Crystal, Case, Theory, Remark, Saddle-point energy with respect to the gaseous reactant [eV]
Ru(dmbd)(CO)3(ads) → Ru(CH3C(CH2)C(CH2)CH2)(CO)3(ads) + H(ads) on Ru(10-15) bearing 5.9 NH per square nanometre, "1.69 nm² cell, dmbd: 2,3-dimethylbutadiene", optB88-vdW//rev-vdW-DF2, "the same calculation in rev-vdW-DF2 missed its lab check on clean surfaces' barriers; the barrier may be far too high, as the path may not begin at the reactant's lowest pose; the layer rearranges into a higher form than its reference, and a lower one may exist; the search may have missed a lower arrangement of the layer; further bonds break past the saddle", -2.57